First-principles data

gas-phase TS connecting WOCl₄ + CH₃C(O)OH with WO(CH₃C(O)O)Cl₃ + HCl by protolysis, on the S = 0 spin surface by ωB97X-D3(BJ) → distance between the H and Cl atoms of the bond being made 1.29 Å, MBO of the forming H–Cl bond 0.95
pre-reactive complex for the protonolysis reaction Ta(OH)₃Cl₂ + H₂O → Ta(OH)₄Cl + HCl in the gas phase, singlet state by ωB97X-D3(BJ) → separation of the hydrogen and chlorine atoms between which the reaction forms a bond 2.48 Å, Mayer bond order for the hydrogen–chlorine bond established in the course of the reaction 0.04